1. rutile TiO2 [P42/mnm], Al on Ti's site next to F on O's site, charge 0: r²SCAN (remark: such values missed their lab check, which had only other elements) initial-state chemical shift of the titanium 2p binding energy for one atom 2.5 Å from the centre of the defect, referenced to the perfect lattice -0.05 eV, initial-state chemical shift of the titanium 2p binding energy for one atom 2.9 Å from the centre of the defect, referenced to the perfect lattice -0.15 eV, initial-state chemical shift of the titanium 2p binding energy for one atom 3.7 Å from the centre of the defect, referenced to the perfect lattice 0.01 eV